DFT results

Q: What does r²SCAN+rVV10 give for Tl₂Np₂PuS₆ in #12?
A: The maximum spin moment within an atomic sphere is 4.51 μ_B.

Task: estimate the r²SCAN+U result for Fe₂ScF₉ in #164.
Answer: maximum spin moment within an atomic sphere 4.10 μ_B